DFT results

DFT-r2SCAN gives B in place of Si at the interface of NiSi2(111) on Si(111), type B (1.95×10¹⁴ per cm²) (remark: the Fermi level reaches a band edge; a lone dopant may differ; an idealized interface; this method failed its lab check) an electron barrier of 0.78 eV and a hole barrier of 0.00 eV. r2SCAN with HSE06 band edges gives VZn3 on 4H-SiC(0001) (remark: this method failed its lab check) an electron barrier of 1.38 eV and a hole barrier of 1.76 eV. DFT-HSE06 gives Ru in place of Ni at the interface of NiSi(010) on Si(001) (1.69×10¹⁴ per cm²) (remark: an idealized interface; the same calculation in r2SCAN failed its lab check) an electron barrier of 0.81 eV and a hole barrier of 0.34 eV. r2SCAN with HSE06 band edges gives the interface between V3Ir and InGaAs2(110) (remark: this method failed its lab check) an electron barrier of -0.06 eV and a hole barrier of 0.58 eV. r2SCAN with HSE06 band edges predicts that the interface between NbC and diamond(001) (remark: this method failed its lab check) has an electron barrier of 4.29 eV and a hole barrier of 1.01 eV. r2SCAN+rVV10 with HSE06 band edges predicts that P63/mmc AlTi4N3(0001) on C2/c LaNbO4(22-1) (remark: this method failed a lab check: a barrier's change between two metals on one substrate) has an electron barrier of 1.17 eV and a hole barrier of 4.10 eV. r2SCAN+rVV10 with HSE06 band edges gives the P21/m Nb2Se3(10-1)/Pnma SrCO3(101) interface (remark: this method failed a lab check: a barrier's change between two metals on one substrate) an electron barrier of 3.81 eV and a hole barrier of 2.59 eV. r2SCAN with HSE06 band edges predicts that the interface between Hf3Ge2 and CdSe(000-1) (remark: this method failed its lab check) has an electron barrier of 0.18 eV and a hole barrier of 1.24 eV. r2SCAN+rVV10 with HSE06 band edges predicts that Ir(001) on BN(0001) (layered boron nitride structure) has an electron barrier of 4.12 eV. r2SCAN+rVV10 with HSE06 band edges predicts that the P-3m1 Ag2F(01-11)/Fm-3m HfO2(111) interface (remark: this method failed a lab check: a barrier's change between two metals on one substrate) has an electron barrier of 2.74 eV and a hole barrier of 2.69 eV. r2SCAN+rVV10 with HSE06 band edges gives a W(110) coating on Y2O3(110) an electron barrier of 1.94 eV. r2SCAN with HSE06 band edges predicts that Mo3S4 on 3C-SiC(001) (remark: this method failed its lab check) has an electron barrier of -0.13 eV and a hole barrier of 2.35 eV. r2SCAN+rVV10 with HSE06 band edges gives a Pt(111) coating on BaF2(111) an electron barrier of 4.54 eV. r2SCAN+rVV10 with HSE06 band edges gives the Pm-3m NbIr3(110)/R-3c LaAlO3(10-14) interface (remark: this method failed a lab check: a barrier's change between two metals on one substrate) an electron barrier of 1.66 eV and a hole barrier of 3.58 eV. r2SCAN with HSE06 band edges predicts that the interface between MoIr3 and F-terminated diamond(001) (remark: this method failed its lab check) has an electron barrier of 1.55 eV and a hole barrier of 3.74 eV. DFT-HSE06 gives Mo_Ti at the TiC(111)/4H-SiC(000-1) interface (3.05×10¹⁴ per cm²) (remark: the cell has a built-in field; an idealized interface; the same calculation in r2SCAN failed its lab check on Si and Ge) an electron barrier of 0.65 eV and a hole barrier of 2.49 eV. DFT-r2SCAN predicts that C in place of As at the interface of TiN(001) on In0.5Ga0.5As(001) (1.44×10¹⁴ per cm²) (remark: the Fermi level reaches a band edge; an idealized interface; this method failed its lab check on Si and Ge) has an electron barrier of 0.35 eV and a hole barrier of -0.06 eV. r2SCAN+rVV10 with HSE06 band edges predicts that MoSSe monolayer (S side down) contacted by HfTe2 (remark: this method failed a lab check: a barrier's change between two contacts, against spectra) has an electron barrier of 0.51 eV and a hole barrier of 1.438 eV. r2SCAN with hybrid band edges gives the amorphous Al0.5Ta0.5O1.45N0.36–4H-SiC interface (remark: a learned potential made the glass; this method failed a lab check: barrier for electrons) an electron barrier of 0.011 eV. DFT-HSE06 predicts that Er substituting for Ni at the NiSi(010)/Si(001) interface (1.69×10¹⁴ cm⁻²) (remark: another sort of site lies lower; a lone dopant may differ; an idealized interface; the same calculation in r2SCAN failed its lab check) has an electron barrier of 0.46 eV and a hole barrier of 0.69 eV. r2SCAN+rVV10 with HSE06 band edges predicts that the P63/mmc Cr2AlC(0001)/Fd-3m Si(111) interface (remark: this method failed a lab check: a barrier's change between two metals on one substrate) has an electron barrier of 0.26 eV and a hole barrier of 0.85 eV. r2SCAN+rVV10 with HSE06 band edges predicts that a Sb(0001) coating on ZrSiO4(101) has an electron barrier of 3.77 eV. r2SCAN+rVV10 with HSE06 band edges gives an Ir(111) coating on YVO4(110) an electron barrier of 0.72 eV. r2SCAN with HSE06 band edges gives the interface between WNi4 and Si(110) (remark: this method failed its lab check) an electron barrier of 0.65 eV and a hole barrier of 0.47 eV.